Calculated properties

## In2Ga2TeSe3 [Fmm2, orthorhombic]
PET-OMAD-S (machine-learned potential) results
remark: doubtful: the cell and its end members may not have kept one structure
energy of mixing from InGaSe2 and InGaTe2 in the I4/mcm structure: 9.412 meV/atom